{"formula": "α-Al2O3", "case": "oxygen divacancy, charge -1, spin 1/2, about Ci symmetry, nucleus: Al with 3 O at 1.88 to 2.06 Å, with the most spin, mean of 2 alike", "xc": "HSE06", "remark": "the isotropic part lacks core polarization", "²⁷Al principal hyperfine constant Aii (smallest in magnitude) [MHz]": 214, "aluminum-27 A-tensor principal value ranked second by magnitude [MHz]": 217, "²⁷Al principal hyperfine constant Aii (largest in magnitude) [MHz]": 291}
{"formula": "wurtzite AlN", "sg": "P63mc", "case": "Al on N's site, charge 0, spin 1, about C3v symmetry, nucleus: Al with 4 N at 1.87 to 1.90 Å, 4.88 Å from the atom with the most spin, mean of 6 alike", "xc": "HSE06", "remark": "the isotropic part lacks core polarization", "²⁷Al principal hyperfine constant Aii (smallest in magnitude) [MHz]": 6.06, "aluminum-27 A-tensor principal value ranked second by magnitude [MHz]": 6.18, "²⁷Al principal hyperfine constant Aii (largest in magnitude) [MHz]": 8.51}